Computed values

Compound & Space group & System & Method & Remark & Result & measured \\
\hline
tetragonal ordered Hf$_{0.75}$Zr$_{0.25}$C & P4/mmm & at the lattice parameters of Hf$_{3}$TiC$_{4}$ & PBEsol & without LO-TO splitting & highest zone-center phonon 669 cm-1 & - \\
hexagonal ordered Mo$_{0.5}$W$_{0.5}$Te$_{2}$ & P-6m2 & - & optB88-vdW & - & calculated band gap 0.8 eV & - \\
cubic Ca$_{2}$AuAs & Fm-3m & +3% (110) biaxial strain, out-of-plane dimension fixed & HSE06 & - & calculated band gap 0.2 eV & - \\
cubic titanium nitride fluoride & F-43m & at the lattice parameters of HfNF & GW (G₀W₀@PBE) & - & calculated smallest direct gap 2.886 eV & - \\
Cu2ReMoO6 & R-3 & - & PBE & - & volume 11 Å³/atom & - \\
monoclinic ordered Zr$_{0.125}$Ti$_{0.875}$N & P2/m & - & PBEsol & - & volume 10 Å³/atom & - \\
hexagonal CaIn$_{2}$AsP & P6$_{3}$mc & - & SevenNet-0 (machine-learned potential) & - & formation energy -0.6 eV/atom & - \\
monoclinic Co$_{2}$NiSn$_{2}$S$_{2}$ & C2/m & -2.25% (001) biaxial strain & PBE & - & volume 16 Å³/atom & - \\
orthorhombic barium titanium oxide & Amm2 & - & rigid-ion Morse (force field) & doubtful & energy relative to the P63/mmc structure -29.95 meV/atom & - \\
rhombohedral ordered Ga$_{0.6}$Al$_{0.4}$Sb & R3m & - & BLYP & doubtful: the gap is so narrow that the bands may be crossed or inverted & calculated smallest direct gap 0.054 eV & Ga0.6Al0.4Sb (alloy, F-43m): band gap = 1.16 eV (300 K, cast ingot, p-type 8.6e17 to 2.8e18 cm-3, optical) \\
SrNbO3 & I4/mcm & at 5 GPa & RPBE & - & density of states within about 0.2 eV of the Fermi level 0.253 states/eV per atom & - \\
orthorhombic Ba$_{2}$PbTiO$_{6}$ & Pmm2 & -2.4% [100] uniaxial strain & PET-OMAD-S (machine-learned potential) & - & volume 14 Å³/atom & - \\